Calculations on an H atom (neighbours In at 1.78 Å (which has 4 O), In at 2.14 Å (5 O); nearest O at 2.61 and 2.83 Å) at an O vacancy holding two H (charge 0; as two H on metals; the missing O was bonded to 2 In and 2 Zn; nearest metals In at 1.9 Å, In at 2.2 Å, Zn at 2.3 Å, Zn at 2.3 Å and Ga at 3.4 Å) in amorphous InGaZnO4 with a low mass density of 5.24 g cm⁻³ with LAK on r2SCAN geometries (remark: such values missed their lab check, which had only other elements; a learned potential made the glass) yield a ²H NMR quadrupolar coupling parameter C_Q of 0.055 MHz and an EFG tensor asymmetry of 0.34.